First-principles data

Compound & Symmetry & System & Method & Remark & Result \\
\hline
InAlNSb & P3m1 & - & r²SCAN+D3(BJ) & doubtful & average Fermi velocity 4.491 10⁵ m/s \\
In5NP3As & R3m & (11-20) slab, slab thickness = 4.1 Å & WC & - & VBM depth below vacuum 5.3 eV \\
InGa4Al2As7 & R3m & neutral As vacancy (site 3 of 7), 42-atom cell & PBEsol & doubtful & total magnetic moment per cell 0.375 μ_B; maximum atom-resolved spin moment 0.036 μ_B \\
BaPd4Bi2 & P4_2/mnm & Pb substituting for Bi, 1 in every 8 substituted & rMS-RPBEl & doubtful: it includes the strain energy of another functional's geometry & substitution energy 0.3 eV \\